First-principles data

1T-zirconium(IV) sulfide, Nb(Zr) | HSE06 | zero-phonon energy for hole capture at a centre of charge 0: 1.02 eV | reorganisation energy λ for hole capture by a centre of charge 0: 0.36 eV | average phonon energy ⟨ħω⟩ for hole trapping at a defect of charge 0: 37 meV | lower bound to the Huang-Rhys S factor for hole capture at a centre in charge state 0: 9.7 | classical NMP hole-capture barrier (initial charge state 0): 0.30 eV | luminescence band maximum for radiative capture of a hole by the defect with charge 0: 0.66 eV
In2SrSe4 [Fddd], V(Sr), on the 8b lattice site at 0.12, 0.12, 0.62 | r²SCAN+rVV10 with HSE06 band edges | no-phonon line energy for electron trapping by the defect in charge state -1: 1.69 eV | Franck–Condon relaxation energy on electron trapping by the -1 charge state: 0.47 eV | average vibrational quantum for electron capture by a centre of charge -1: 16 meV | lower bound on the Huang–Rhys factor S for electron capture in charge state -1: 29.3 | classical barrier for nonradiative electron capture in the -1 charge state: 0.78 eV | E_em (radiative e⁻ capture, initial charge -1): 1.21 eV